Computed values

Task: estimate the r2SCAN + spin-orbit coupling + Boltzmann transport with a constant mean free path result for La5Pb3As (P63/mcm) (r2SCAN structure) (remark: the same calculation in r2SCAN missed its lab check; its Fermi surface is small, so slight doping could change this greatly; the mean Hall coefficient's sign depends on the scattering that is assumed).
Answer: apparent carrier conc. n_Hall at 295 K (from magnitude of avg. R_H) 0.0315 ×10²² cm⁻³ and Hall mobility at 295 K divided by the mean free path in nm 4.64 cm² V⁻¹ s⁻¹

Task: estimate the LAK + Boltzmann transport with a constant mean free path result for dibarium nitride (R3̄m) (at the r2SCAN equilibrium geometry) (remark: the same calculation in r2SCAN missed its lab check; without dispersion, so weakly bound layers or chains may lie too far apart; so anisotropic that a polycrystal's value can lie far from the mean).
Answer: apparent carrier conc. n_Hall at 295 K (from magnitude of avg. R_H) 0.675 ×10²² cm⁻³ and Hall mobility at 295 K divided by the mean free path in nm 2.18 cm² V⁻¹ s⁻¹

Task: estimate the r2SCAN + spin-orbit coupling + Boltzmann transport with a constant mean free path result for IrO2 (P42/mnm) (r2SCAN structure) (remark: the same calculation in r2SCAN missed its lab check).
Answer: apparent carrier conc. n_Hall at 295 K (from magnitude of avg. R_H) 16.2 ×10²² cm⁻³ and Hall mobility at 295 K divided by the mean free path in nm 0.267 cm² V⁻¹ s⁻¹

Task: estimate the LAK + Boltzmann transport with a constant mean free path result for WNiP (P6̄2m) (at the r2SCAN equilibrium geometry) (remark: the same calculation in r2SCAN missed its lab check).
Answer: apparent carrier conc. n_Hall at 295 K (from magnitude of avg. R_H) 1.42 ×10²² cm⁻³ and Hall mobility at 295 K divided by the mean free path in nm 2.79 cm² V⁻¹ s⁻¹